{"formula": "Zn replacing Si near the amorphous SiO2/amorphous InGaZnO4 interface (structural model 2)", "case": "1.6 Å into the amorphous SiO2 from interface 2, at a site bonded to 4 O", "xc": "HSE06 hybrid DFT", "remark": "one site in one model; a metastable level; includes a wider rearrangement of the stack; not converged with the cell's size; this method missed its lab check", "Fermi level above the amorphous SiO2 VBM at which charge states -1 and -2 have equal formation energy [eV]": 1.76, "trap level (-1/-2) below E_C of a-SiO2 [eV]": 5.72}
{"formula": "a C vacancy near the interface of SiO2 on 4H-SiC(1-100)", "case": "1.2 Å into the 4H-SiC from interface 2, at a site bonded to 4 Si", "xc": "HSE06 hybrid DFT", "remark": "one site in one model; a metastable level; this method missed its lab check", "Fermi level above the amorphous SiO2 VBM at which charge states 0 and -1 have equal formation energy [eV]": 5.44, "trap level (0/-1) below E_C of a-SiO2 [eV]": 2.03}
{"formula": "N on O's site near the interface of monoclinic HfO2(001) on amorphous SiO2", "case": "0.5 Å into the monoclinic HfO2 from interface 2, at a site bonded to 2 Hf + 1 Si", "xc": "HSE06 hybrid DFT", "remark": "one site in one model; involves a charge at which the stack's own anions bond to each other; this method missed its lab check", "Fermi level above the amorphous SiO2 VBM at which charge states +1 and 0 have equal formation energy [eV]": 1.66, "trap level (+1/0) below E_C of a-SiO2 [eV]": 5.82}